single Hf atom on free-standing graphene with a six-atom vacancy (one ring removed) whose 6 edge atoms are each terminated by one F by rev-vdW-DF2 on r²SCAN+rVV10 geometries (remark: the same calculation in r2SCAN+rVV10 missed its lab check) → energy relative to the free atom (at the transition state for passing through) -1.76 eV, energy relative to an adatom on the pristine sheet (at the transition state for passing through) -0.14 eV
one Zr atom on a free-standing h-BN sheet, one layer thick, with a 21.8° grain boundary built from 5-7 dislocation cores with N-N bonds by r²SCAN+rVV10 (remark: this method missed its lab check; the highest hop lies on one face, not in the crossing) → energy relative to the free atom (at the transition state for passing through) -0.42 eV, energy relative to bulk Zr (at the transition state for passing through) 5.54 eV, energy relative to an adatom on the pristine sheet (at the transition state for passing through) 0.59 eV
one N atom on free-standing graphene with one divacancy (V2) by r²SCAN+rVV10 (remark: not checked against measurements; roughly relaxed, and needn't be a minimum or a saddle) → energy relative to the free atom (held at the neck of the widest channel) -5.41 eV
lone zirconium atom on a free-standing one-layer 1T-TiS2 membrane with two S vacancies, one in each face and as near each other as possible by RPBE on r²SCAN+rVV10 geometries (remark: the same calculation in r2SCAN+rVV10 missed its lab check; the empty opening is metastable) → energy relative to the free atom (at the transition state for passing through) -4.90 eV, energy relative to an adatom on the pristine sheet (at the transition state for passing through) 1.26 eV